DFT results

* hydroxylated (101) face of α-cristobalite SiO2 with 4.9 OH nm⁻² present as single silanols, band of the Si-O stretch of OH bonded to Si (mixed with the bend of OH bonded to Si; motion of the slab's own bonds; 5 modes per cell) at the reacting site before the step O-SiMe3* + Sn(NMe2)4 → O-Sn(NMe2)3* + SiMe3(NMe2) (earlier: SiMe3(NMe2) binds at O-H and loses NMe2 as HNMe2), cell area 1.6 nm²: GGA-PBEsol (remark: such values missed their lab check in r2SCAN+rVV10) intensity-weighted ⟨ν̃_harm⟩ 907 cm⁻¹